Computed values

| compound | system | functional | minimum P-Ru distance [Å] | Bader charge of the P solute [e] | Δδ_n (normal expansion, relative to clean GB) [Å] |
|---|---|---|---|---|---|
| P solute at the Σ7(0001) twist GB in hcp Ru | substituting for Ru, 2.26 solute atoms per nm² | r²SCAN | 2.29 | -0.27 | -0.03 |